Calculations on Si-H bond cleavage in SiH(SiH3)2-H (Si cluster model) by aqueous F⁻ (plus 3 explicit H2O, etchant conc. 1 M, proceeding associatively) with PBE0-D3(BJ)/SMD//B3LYP-D4 (remark: this method missed its lab check) yield a Gibbs free energy barrier at 25 °C (largest rise from the reactants or any preceding minimum) of 110.9 kJ/mol and a log10 k (Eyring, per bond, k in s⁻¹, 25 °C, 1 M etchant) of -6.6.
Calculations on the breaking of the Si–N bond by an aqueous F⁻ ion in a Si(NHSiH3)(OSiH3)(OH)-NHSiH3 cluster representing silicon oxynitride (with 3 extra explicit water molecules and 1 M etchant, via an associative route other than the lowest route identified) with LC-ωPBE-D3(BJ)/SMD//B3LYP-D4 (remark: this method missed its lab check; ωB97M-V's Si-N barriers are far below those from measured etch rates) yield a Gibbs free energy barrier at 25 °C (largest rise from the reactants or any preceding minimum) of 76.8 kJ/mol.
Calculations on aqueous-phase Si–N bond cleavage by H2O, aided by ethylenediamine, in the SiN_x model cluster Si(NH2)2F-NHSiH3 (with 3 extra explicit water molecules and 1 M etchant, via an associative route other than the lowest route identified) with PBE0-D3(BJ)/SMD//B3LYP-D4 (remark: this method missed its lab check; ωB97M-V's Si-N barriers are far below those from measured etch rates) yield a Gibbs free energy barrier at 25 °C (largest rise from the reactants or any preceding minimum) of 59.3 kJ/mol.
Calculations on the aqueous oxidation of the Si-Si bond of Si(OH)3-SiH3 (a cluster model of silicon) by H2O2 (4 further explicit waters, etchant at 1 mol/L, an alternative to the lowest path found, multistep oxidation) with PBE0-D3(BJ)/SMD//B3LYP-D4 (remark: this method missed its lab check) yield a Gibbs free energy barrier at 25 °C (largest rise from the reactants or any preceding minimum) of 83.4 kJ/mol.
With PBE0-D3(BJ)/SMD//B3LYP-D4, we obtain for acid hydrolysis of the Ga–Sb bond in the GaSb cluster model GaCl2(H2O)-SbH2 by aqueous H3O⁺ (hydrolysis reaction, 3 additional explicit waters, etchant concentration 1 mol/L) (remark: this method missed its lab check; the metal has fewer neighbors than in many solids, so may react far more easily than its film; the metal may hold too few waters; ωB97M-V's barriers on metals are below measured ones) a Gibbs free energy barrier at 25 °C (largest rise from the reactants or any preceding minimum) of 78.0 kJ/mol and a log10 k (Eyring, per bond, k in s⁻¹, 25 °C, 1 M etchant) of -0.9.
With ωB97M-V/SMD//B3LYP-D4, we obtain for the aqueous cleavage of the Si-N bond of Si(NH2)2F-NHSiH3 (a cluster model of silicon nitride) by water (4 further explicit waters, in pure water, associative path) (remark: this method missed its lab check; ωB97M-V's Si-N barriers are far below those from measured etch rates) a Gibbs free energy barrier at 25 °C (largest rise from the reactants or any preceding minimum) of 59.3 kJ/mol and a decadic logarithm of the Eyring–Polanyi rate per bond in s⁻¹ at 25 °C in neat water of 2.4.
Calculations on the HF-induced splitting of the Si–N bond in a water-solvated silicon nitride cluster (Si(OH)2F-NHSiH3) (plus 3 explicit H2O, etchant conc. 1 M, proceeding associatively) with r2SCAN-D4/SMD//B3LYP-D4 (remark: this method missed its lab check; ωB97M-V's Si-N barriers are far below those from measured etch rates) yield a Gibbs free energy barrier at 25 °C (largest rise from the reactants or any preceding minimum) of 33.2 kJ/mol and a log10 k (Eyring, per bond, k in s⁻¹, 25 °C, 1 M etchant) of 7.0.
With DLPNO-CCSD(T)/CBS//B3LYP-D4 plus ωB97M-V/SMD solvation, we obtain for the aqueous cleavage of the Si-N bond of SiH2(NH2)-NHSiH3 (a cluster model of hydrogen-rich nitride or polysilazane) by HF (3 further explicit waters, etchant at 1 mol/L, a second alternative to the lowest path found, associative path) (remark: this method missed its lab check; ωB97M-V's Si-N barriers are far below those from measured etch rates) a Gibbs free energy barrier at 25 °C (largest rise from the reactants or any preceding minimum) of 85.7 kJ/mol.
Calculations on the H2O2-induced oxidation in water of the In–P linkage in an InCl2(H2O)–PH2 cluster representing InP (3 additional explicit water molecules, 1 M etchant, stepwise oxidation) with r2SCAN-D4/SMD//B3LYP-D4 (remark: this method missed its lab check; the metal has fewer neighbors than in many solids, so may react far more easily than its film; the metal may hold too few waters; ωB97M-V's barriers on metals are below measured ones) yield a Gibbs free energy barrier at 25 °C (largest rise from the reactants or any preceding minimum) of 68.8 kJ/mol and a log10 k (Eyring, per bond, k in s⁻¹, 25 °C, 1 M etchant) of 0.7.
Calculations on the oxidation of the Ge–Si linkage in the SiGe model compound Ge(SiH3)2(OH)–SiH3 with AcOOH in H2O (3 additional explicit water molecules, 1 M etchant, stepwise oxidation) with PBE0-D3(BJ)/SMD//B3LYP-D4 (remark: this method missed its lab check; the vibrations don't confirm a saddle; ωB97M-V's barriers for Ge and SiGe are far above those from measured etch rates) yield a Gibbs free energy barrier at 25 °C (largest rise from the reactants or any preceding minimum) of 69.4 kJ/mol and a log10 k (Eyring, per bond, k in s⁻¹, 25 °C, 1 M etchant) of 0.6.
With PBE0-D3(BJ)/SMD//B3LYP-D4, we obtain for aqueous-phase scission of the silicon–oxygen bond in Si(OSiH3)3-OH (a molecular model for SiO2) by HCl (microsolvated by 3 additional H2O, c(preassociated etchant) = 1 mol/L, competing associative path, not the lowest path found) (remark: this method missed its lab check) a Gibbs free energy barrier at 25 °C (largest rise from the reactants or any preceding minimum) of 87.6 kJ/mol.
With DLPNO-CCSD(T)/CBS//B3LYP-D4 plus ωB97M-V/SMD solvation, we obtain for the aqueous cleavage of the Si-O bond of SiH2(OH)-OSiH3 (a cluster model of hydrogen silsesquioxane) by acid hydrolysis with H3O⁺ (plus 3 explicit H2O, etchant conc. 1 M, proceeding associatively) (remark: this method missed its lab check; probably too high, as the hydronium must stay beside the bond) a Gibbs free energy barrier at 25 °C (largest rise from the reactants or any preceding minimum) of 84.0 kJ/mol and a log10 k (Eyring, per bond, k in s⁻¹, 25 °C, 1 M etchant) of -1.9.